Calculated properties

PBEsol predicts that a Fr2RbNbTe4(100) slab in I-42m, tetragonal (film 18.4 angstroms in thickness) (remark: doubtful: the cells may differ in a second way, such as a distortion that only some of them made, so their differences needn't come from the stated change) has a surface energy γ of 0.10 J/m². PET-OMat-S (machine-learned potential) gives a RhCo(001) slab in P2/m, monoclinic (film 18.9 angstroms in thickness) a surface energy γ of 1.87 J/m². PBEsol predicts that the (001) surface of Ti2ZnO in Cmcm (10.3 Å film) has a surface energy γ of 1.54 J/m². PBEsol predicts that a KAg2VO4(100) slab in I-42m, tetragonal (film 8.7 angstroms in thickness) has a surface energy γ of 0.34 J/m². r²SCAN predicts that a ZrRhGa(10-10) slab in P-62m, hexagonal (film 18.7 angstroms in thickness) has a surface energy γ of 2.09 J/m². r²SCAN predicts that a Fe3PtPd2(110) slab in Pmmm, orthorhombic (film 6.5 angstroms in thickness) (remark: doubtful: it includes the strain energy of another functional's geometry) has a surface energy γ of 1.80 J/m². r2SCAN+D3(BJ) gives the (100) surface of VAlO3 in P21/m (9.8 Å film) (remark: not the ground state) a surface energy γ of 1.82 J/m². HSE06 predicts that a Ti2Pd3(100) slab in Cmcm, orthorhombic (film 7.0 angstroms in thickness) (remark: doubtful: it includes the strain energy of another functional's geometry) has a surface energy γ of 1.88 J/m². r²SCAN predicts that an Au4Si(001) slab in C2221, orthorhombic (film 7.8 angstroms in thickness) has a surface energy γ of 0.95 J/m². PET-OMat-S+D3(BJ) (machine-learned potential) predicts that a LiFeAl2O6(010) slab in C2/m, monoclinic (film 4.2 angstroms in thickness) (remark: not the ground state) has a surface energy γ of 1.75 J/m². SCAN+rVV10 gives a Sc2N(001) slab in I41/amd, tetragonal (film 9.5 angstroms in thickness) (remark: doubtful: it includes the strain energy of another functional's geometry) a surface energy γ of 1.46 J/m². SevenNet-l3i5 (machine-learned potential) predicts that a CsVMo2O8(10-10) slab in P-3m1, trigonal (film 9.8 angstroms in thickness) has a surface energy γ of 0.82 J/m². PET-OMat-S (machine-learned potential) gives an Y2ScIn3Se6(010) slab in C2/m, monoclinic (film 18.0 angstroms in thickness) a surface energy γ of 0.54 J/m². PBEsol gives a scandium monotelluride(110) slab in P4/nmm, tetragonal (film 11.3 angstroms in thickness) a surface energy γ of 0.45 J/m². AM05 predicts that the (010) surface of Cs2K2OsO4 in C2/m (9.6 Å film) (remark: doubtful: it includes the strain energy of another functional's geometry) has a surface energy γ of 0.43 J/m². HSE06 predicts that a BaGaTaO5(110) slab in C2/c, monoclinic (film 10.7 angstroms in thickness) has a surface energy γ of 0.63 J/m². r2SCAN+SOC predicts that an AuGa(10-10) slab in P63/mmc, hexagonal (film 10.0 angstroms in thickness) (remark: doubtful: it includes the strain energy of another functional's geometry) has a surface energy γ of 0.80 J/m². r2SCAN-L predicts that the (001) surface of Co5Se8 in F-43m (14.5 Å film) (remark: doubtful: it includes the strain energy of another functional's geometry) has a surface energy γ of 0.41 J/m². r²SCAN predicts that a Pd6SiSb2(10-10) slab in P-62m, hexagonal (film 6.0 angstroms in thickness) has a surface energy γ of 0.92 J/m². MACE-MPA-0 (machine-learned potential) gives a Fe3Co2(001) slab in I4/mmm, tetragonal (film 14.1 angstroms in thickness) a surface energy γ of 2.57 J/m². HSE06 predicts that a Sc2TeSe(11-20) slab in P63/mmc, hexagonal (film 5.8 angstroms in thickness) (remark: doubtful: it includes the strain energy of another functional's geometry) has a surface energy γ of 0.80 J/m². r2SCAN+rVV10 predicts that the (111) facet of vacancy-ordered double perovskite potassium hexachlorotitanate(IV) in Fm-3m, cubic (film 5.6 angstroms in thickness) has a surface energy γ of 0.16 J/m². LDA gives an Y2Pd6B(0001) slab in R-3m, rhombohedral (film 9.3 angstroms in thickness) a surface energy γ of 1.56 J/m². PBEsol predicts that an InAl2B2As5(010) slab in Cm, monoclinic (film 7.5 angstroms in thickness) has a surface energy γ of 0.67 J/m². r²SCAN gives the (010) surface of In3Se2S2 in C2/m (3.9 Å film) a surface energy γ of 0.34 J/m². PET-MAD-S 1.6 (machine-learned potential) gives an IrRhZnSi(110) slab in F-43m, cubic (film 6.3 angstroms in thickness) a surface energy γ of 1.65 J/m². PBEsol gives a Sc2SbSe(100) slab in Pnma, orthorhombic (film 6.8 angstroms in thickness) a surface energy γ of 1.32 J/m². PBEsol predicts that an Au5Ag2In3(001) slab in C2/c, monoclinic (film 7.7 angstroms in thickness) has a surface energy γ of 0.89 J/m². r2SCAN+SOC gives a La4Sc(101) slab in I4/mmm, tetragonal (film 3.6 angstroms in thickness) (remark: doubtful: it includes the strain energy of another functional's geometry) a surface energy γ of 1.01 J/m². PBEsol gives the (0001) surface of SrCa8Pd6 in R-3 (12.0 Å film) a surface energy γ of 0.52 J/m². PBEsol predicts that a BaCaZn(010) slab in C2/m, monoclinic (film 8.9 angstroms in thickness) has a surface energy γ of 0.49 J/m². SevenNet-l3i5 (machine-learned potential) gives a La2PdAgGe2(11-20) slab in P-6m2, hexagonal (film 6.6 angstroms in thickness) a surface energy γ of 1.02 J/m².